{"formula": "ZrTiPd", "sg": "#129", "xc": "HSE06 hybrid DFT", "remark": "without LO-TO splitting", "highest zone-center phonon [cm⁻¹]": 305}